Crystal & Symmetry & System & Theory & Remark & Specific surface energy [J/m^2] \\
\hline
NiAs-type VP & - & (10$\bar{1}$0)-oriented surface, 5.4 Å thin film & MACE-MPA-0 (machine-learned potential) & - & 1.6 \\
Ag$_{2}$In$_{3}$ & P$\bar{3}$m1, no. 164 & (10$\bar{1}$0)-oriented surface, 8.1 Å thin film & vdW-DF-cx & doubtful: it includes the strain energy of another functional's geometry & 0.9 \\